r2SCAN+rVV10 gives Fe2Ga2S5 in P63/mmc, no. 194 a formation energy of -0.66 eV/atom.